Computed values

crystal	space group	functional	result
AuPt<sub>9</sub>Ni<sub>2</sub>	P4/mmm, tetragonal	r²SCAN	density 19.4 g/cc
Al<sub>3</sub>InPd<sub>4</sub>La<sub>2</sub>	P-4m2, tetragonal	r²SCAN	ratio of absorption cross-section to particle volume for a small sphere suspended in water at wavelengths of 400 to 700 nm 31 μm²/μm³; ratio of absorption cross-section to particle volume for a small sphere suspended in water at wavelengths of 700 to 1350 nm 4.8 μm²/μm³
PdLaBa<sub>2</sub>O<sub>6</sub>	Fm-3m, cubic	r²SCAN	G-modulus 47.0 GPa; modulus of elasticity in tension 126 GPa; ν 0.34; density 6.52 g/cc; modulus of hydrostatic compression 128 GPa; universal anisotropic index 1.9
Ti5Bi	P-62m	r²SCAN	unscreened Drude plasma frequency ħω_p 2.51 eV; smallest principal Drude plasma energy ħω_p 2.15 eV; lowest plasmon energy 17.47 eV; solar absorptance of an opaque sample 42 %; visible transmittance T<sub>vis</sub> at a film thickness of 10 nm 19 %; width of the hyperbolic region 0.00 eV
C30H44P2PtS2	P-1	r2SCAN+rVV10	calculated direct band gap 2.92 eV; calculated E<sub>gap</sub> with SO coupling 2.90 eV
Al<sub>5</sub>AgSe<sub>8</sub>	C2, monoclinic	r²SCAN	formation energy -0.9 eV/atom
CaC2-III	C2/m	r²SCAN	m*<sub>DOS</sub> (electrons) 0.99 m_e; N<sub>c</sub> at 300 K 2.5e+19 cm⁻³; energy difference between the first and second conduction bands 2.09 eV; valence-band hole effective mass 3.9 m_e; valence-band density-of-states effective mass 7.4 m_e; effective density of states in the valence band at 300 K 5e+20 cm⁻³
In<sub>6</sub>Rh<sub>4</sub>Ca	I-42m, tetragonal	r²SCAN	CIE 1976 lightness 79; CIE a* -1; CIE 1976 b* coordinate 10; CIELAB chroma 10